## W deposition on an W(110) substrate by thermal ALD with sequential exposures to W(CH3)6 and then CH3OH, doses: 10 Pa for 2 s then 100 Pa for 10 s, with 5 s purges
a mean-field microkinetic model on RPBE//rev-vdW-DF2 (worse than guessing on published processes) results
remark: this model missed its lab check; the model has no sink for the precursor's carbon, so any that stays limits growth; saturation is unsure, as dense layers rebuild the surface; no growth of W, with solid WC favoured; that may be false, as this functional puts deposition too far uphill
net areal density of W atoms added per cycle at 100 °C: 0.00 atoms/nm²